{"compound": "Ta(110) on YTaO4(010) (M′-fergusonite structure)", "method": "r²SCAN+rVV10 with HSE06 band edges", "n-type Schottky barrier height [eV]": 1.20}
{"compound": "Hf(0001)/BeO(11−20)", "method": "r²SCAN+rVV10 with HSE06 band edges", "n-type Schottky barrier height [eV]": 4.41}
{"compound": "Fm-3m Cu(111) on Fd-3m C(111)", "method": "r²SCAN+rVV10 with HSE06 band edges", "remark": "this method failed a lab check: a barrier's change between two metals on one substrate", "n-type Schottky barrier height [eV]": 4.53, "p-type Schottky barrier height [eV]": 0.776, "experiment": "Cu on C (diamond): Schottky barrier for holes = 1.5 eV (film, (100) face, 298 to 973 K, B-doped about 1e17 cm-3, I-V thermionic emission fit)"}
{"compound": "hexagonal WC(11-20)/rhombohedral CaCO3(0001) stack", "method": "r²SCAN+rVV10 with HSE06 band edges", "remark": "this method failed a lab check: a barrier's change between two metals on one substrate", "n-type Schottky barrier height [eV]": 3.63, "p-type Schottky barrier height [eV]": 3.51}
{"compound": "Ccce AuSn4(010) on Fm-3m CaS(100)", "method": "r²SCAN+rVV10 with HSE06 band edges", "remark": "this method failed a lab check: a barrier's change between two metals on one substrate", "n-type Schottky barrier height [eV]": 1.20, "p-type Schottky barrier height [eV]": 2.20}
{"compound": "hexagonal Ru(10-11)/cubic C(110) stack, fit 2", "method": "r²SCAN+rVV10 with HSE06 band edges", "remark": "this method failed a lab check: a barrier's change between two metals on one substrate", "n-type Schottky barrier height [eV]": 4.27, "p-type Schottky barrier height [eV]": 1.03}
{"compound": "trigonal PtSe2(0001)/rhombohedral Al2O3(0001) stack", "method": "r²SCAN+rVV10 with HSE06 band edges", "remark": "this method failed a lab check: a barrier's change between two metals on one substrate", "n-type Schottky barrier height [eV]": 5.99, "p-type Schottky barrier height [eV]": 2.21}
{"compound": "GaAs(001) contacted by Sn", "method": "r²SCAN with HSE06 band edges", "remark": "this method failed a lab check: a barrier's change between two contacts on one III–V crystal; this method failed a lab check: a barrier's change between two nitrides or other such compounds on Si or Ge", "n-type Schottky barrier height [eV]": 0.543, "p-type Schottky barrier height [eV]": 0.682, "experiment": "Sn on GaAs: Schottky barrier for electrons = 0.79 eV ((100) face, n-type, clean surface, I-V)"}
{"compound": "hexagonal La(0001)/trigonal MgCl2(0001) stack", "method": "r²SCAN+rVV10 with HSE06 band edges", "remark": "this method failed a lab check: a barrier's change between two metals on one substrate", "n-type Schottky barrier height [eV]": 0.282, "p-type Schottky barrier height [eV]": 6.72}
{"compound": "cubic Ca(110)/cubic ZnS(110) stack", "method": "r²SCAN+rVV10 with HSE06 band edges", "remark": "this method failed a lab check: a barrier's change between two metals on one substrate", "n-type Schottky barrier height [eV]": 1.07, "p-type Schottky barrier height [eV]": 2.33}
{"compound": "GaS monolayer contacted by ZrC(100)", "method": "r²SCAN+rVV10 with HSE06 band edges", "remark": "this method failed a lab check: a barrier's change between two contacts, against spectra", "n-type Schottky barrier height [eV]": 0.439, "p-type Schottky barrier height [eV]": 2.84}
{"compound": "orthorhombic Ag3Sn(001)/cubic BeS(110) stack", "method": "r²SCAN+rVV10 with HSE06 band edges", "remark": "this method failed a lab check: a barrier's change between two metals on one substrate", "n-type Schottky barrier height [eV]": 1.88, "p-type Schottky barrier height [eV]": 2.20}
{"compound": "Ta(110)/polar orthorhombic hafnia-type HfO2(210)", "method": "r²SCAN+rVV10 with HSE06 band edges", "n-type Schottky barrier height [eV]": 1.92}
{"compound": "C2/m CuAl(10-1) on Pmc21 AlGaN2(010) [wurtzite (10-10)]", "method": "r²SCAN+rVV10 with HSE06 band edges", "remark": "this method failed a lab check: a barrier's change between two metals on one substrate", "n-type Schottky barrier height [eV]": 1.99, "p-type Schottky barrier height [eV]": 2.40}
{"compound": "TiAl(101)/polar orthorhombic hafnia-type ZrO2(110)", "method": "r²SCAN+rVV10 with HSE06 band edges", "n-type Schottky barrier height [eV]": 1.38}
{"compound": "α2-Ti3Al(0001)/zinc-blende BeTe(110) stack", "method": "r²SCAN+rVV10 with HSE06 band edges", "remark": "this method failed a lab check: a barrier's change between two metals on one substrate", "n-type Schottky barrier height [eV]": 1.11, "p-type Schottky barrier height [eV]": 1.27}